Relaxed structures from a DFT study of Zn2SnO4 (P4122) with Al on 3.12% of the Zn sites (7.7×10²⁰ cm⁻³); periodic array of neutral dopants, site beside 6 O, at the undoped r2SCAN lattice

They can include metastable forms, forms that only their symmetry keeps from distorting, and reference structures, such as a clean host or a free molecule. Many lattices were held, and may come from another functional.

A doped cell (1 Al, 64 O, 16 Sn and 31 Zn atoms), relaxed in r2SCAN on the undoped crystal's lattice:
112
Lattice="6.133 6.133 8.6148 6.133 -6.133 -8.6148 -6.133 6.133 -8.6148" pbc="T T T"
Zn 1.556 1.556 -14.011
Sn 3.061 -1.429 -12.923
O 1.554 -0.052 -12.877
O 2.934 -1.579 -10.846
Zn 1.38 0.003 -10.768
Sn 1.436 3.065 -10.769
O 0.06 1.565 -10.712
O 2.929 1.574 -10.689
Zn 4.583 -1.554 -9.697
Zn -1.553 4.556 -9.698
Zn 4.595 4.589 -9.689
O 1.566 0.059 -8.671
O 1.577 2.924 -8.697
O 4.696 -3.288 -8.552
O 4.572 0.05 -8.557
Zn 0 1.379 -8.615
Sn 3.07 1.431 -8.618
O -1.577 2.924 -8.532
O 4.557 2.944 -8.533
Zn 1.553 -1.547 -7.54
Zn 1.553 4.556 -7.531
O 6.108 -4.566 -6.68
Sn 4.705 -3.061 -6.453
Zn 4.759 0.006 -6.458
O -0.06 1.565 -6.518
O 3.211 1.576 -6.545
O 6.079 1.567 -6.519
Sn -1.436 3.065 -6.46
Sn 4.704 3.066 -6.459
Zn -1.384 6.129 -6.46
O 3.213 -1.586 -6.39
O 6.075 -1.568 -6.4
O -2.939 4.562 -6.386
O -0.063 4.57 -6.407
O 3.216 4.573 -6.386
O 6.067 4.58 -6.403
Zn 4.754 6.131 -6.445
Zn 1.557 1.554 -5.402
Zn 7.692 1.558 -5.382
Zn 1.555 7.689 -5.391
O 4.567 -2.939 -4.393
O 4.568 -0.058 -4.36
O -1.574 3.202 -4.382
O 4.55 3.205 -4.384
O -1.568 6.077 -4.367
O 4.573 6.083 -4.367
Sn 3.067 -1.43 -4.309
Zn 6.138 -1.373 -4.3
Sn 3.066 4.703 -4.306
Zn 6.132 4.747 -4.297
Zn -0.005 4.76 -4.315
O 1.565 6.075 -4.255
O 7.707 -2.931 -4.233
O 7.701 -0.056 -4.247
O 1.56 -0.05 -4.248
O 1.566 3.194 -4.222
O 7.705 3.207 -4.22
Zn -1.556 1.556 -3.218
Zn 4.578 1.556 -3.224
Zn -1.559 7.691 -3.232
Zn 4.576 7.687 -3.213
O 2.917 -1.56 -2.229
O 6.196 -1.563 -2.208
O 9.072 -1.571 -2.228
Zn 1.379 -0.002 -2.17
Zn 7.517 -0.004 -2.155
Sn 1.428 3.072 -2.162
O 2.92 4.547 -2.225
O 0.058 4.565 -2.214
O 6.193 4.568 -2.203
Zn 1.374 6.139 -2.156
Sn 1.429 9.199 -2.156
O 2.9 1.568 -2.061
O 6.19 1.562 -2.078
O 9.069 1.574 -2.065
Sn 7.567 3.067 -2.148
O 0.054 7.7 -2.096
O 2.922 7.709 -2.07
O 0.025 1.567 -1.935
Zn 4.58 4.585 -1.075
O 1.437 2.845 -0.063
O 7.747 2.928 -0.075
O 1.561 6.183 -0.058
O 1.576 9.077 -0.082
O 4.536 0.045 0.049
O 7.73 0.045 -0.049
O 1.413 0.169 -0.013
O 10.853 0.169 0.013
Al 0 1.445 0
Sn 3.055 1.425 0.005
Zn 6.133 1.358 0
Sn 9.211 1.425 -0.005
Zn 0 7.515 0
Sn 3.063 7.564 0.003
O 4.519 2.928 0.075
O 4.567 6.192 0.057
Zn 1.55 4.579 1.083
Zn 1.538 10.722 1.074
O 3.197 1.574 2.065
O 6.076 1.562 2.078
O 9.366 1.568 2.061
Sn 4.699 3.067 2.148
O 3.204 7.707 2.074
O 3.199 4.554 2.231
O 6.073 4.568 2.203
Zn 4.753 6.136 2.154
O 4.561 3.207 4.22
Sn 3.072 4.704 4.309
Zn 6.134 4.747 4.297
O 4.579 6.081 4.262
O 7.716 3.205 4.384
O 6.199 4.58 6.403
